C49-TiSi₂, (001) slab, slab thickness = 7.1 Å | DFT-PBEsol | work function φ: 4.49 eV; vs expt.: TiSi2 (Fddd): work function 3.95 eV
wurtzite MgTe | DFT (LDA) | calculated bandgap energy: 2.16 eV; vs expt.: band gap 3.49 eV (β, wurtzite, direct)
orthorhombic VWCo₂Si₂ in Pmc2₁, No. 26, (010) slab, slab thickness = 6.8 Å | DFT-PBEsol | average distance from each atom to its closest neighbor: 2.316 angstrom | geometric slab thickness excluding atomic radii: 5.542 angstrom | min. internuclear distance: 2.212 angstrom
Hf3S5Se, sheet | DFT-r2SCAN | calculated bandgap energy: 1.41 eV
Hf4C3N in Pm-3m | DFT-PBE | density of states within about 0.4 eV of the Fermi energy: 0.189 states/eV per atom
rhombohedral FeCl₂ in R-3m, No. 166 | DFT (LDA) | density of states within about 0.2 eV of the Fermi energy: 0.826 states/eV per atom | mean Fermi velocity ⟨v_F⟩: 1.394 10⁵ m/s | spin polarization near E_F: -100 % | largest local magnetic moment (spin contribution): 3.388 μB; vs expt.: ordered moment 4.4 μB (hexagonal, for Fe, neutron diffraction)
O3-NaTiO₂ in R-3m, No. 166, (11-20) slab, slab thickness = 6.0 Å | SevenNet-0 (machine-learned potential) | surface energy σ: 0.73 J/m²
α-cristobalite-like CO₂, (001) slab, slab thickness = 4.2 Å | DFT-PBE (remark: doubtful: it includes the strain energy of another functional's geometry) | surface energy σ: -0.40 J/m²
CaLi₂, (10-10)-oriented slab, thickness t ≈ 11 Å | DFT-HSE06 | calculated bandgap energy: 0.00 eV
zinc blende CuCl in F-43m, No. 216, (110) slab, slab thickness = 5.6 Å | DFT-PBE | EA: 2.93 eV
monoclinic Ni₃Sn₄ in C2/m, No. 12, (110) slab, slab thickness = 7.6 Å | optB88-vdW | work function φ: 4.41 eV
MgYGa in P-62m, (10-10) surface, 18.5 Å film | DFT-r2SCAN | density of states within about 0.2 eV of the Fermi energy: 0.468 states/eV per atom
TiO2(B) in C2/m, (100) surface, 17.6 Å film | rev-vdW-DF2 (remark: doubtful: it includes the strain energy of another functional's geometry) | surface energy σ: 0.93 J/m²; vs expt.: TiO2 (rutile, P42/mnm): mean surface energy 2.2 J/m² (anhydrous surface)
inverse perovskite Sr₃SnO, Sb(Sn), 1 in every 7 substituted | DFT-PBEsol | energy of substitution: -0.37 eV
monoclinic YNbO₄ in P2/c, No. 13, (001) slab, slab thickness = 10.6 Å | PBE0@PBE | ionisation energy: 8.80 eV
tetragonal BaCdSbF in P4/nmm, No. 129, (100) slab, slab thickness = 4.6 Å | PET-MAD-S 1.6 (machine-learned potential) | surface energy σ: 0.55 J/m²